First-principles data

r2SCAN+rVV10 predicts that P6/mmm ThIr5(0001) on I4/mcm TiSb2(112) has a separation work of 3.90 J/m², a closest atomic contact across the interface of 2.57 Å and a ΔΦ (film relative to the substrate) of 0.58 eV. r2SCAN+rVV10 gives an iron(110)/diplatinum silicide (100) stack an ideal work of separation (W<sub>sep</sub>) of 4.00 J/m², a W<sub>adh</sub> (upper limit 2 × metal surface energy) of 4.00 J/m², a Young–Dupré contact angle of 66 ° and an equilibrium interfacial distance d<sub>0</sub> of 2.03 Å.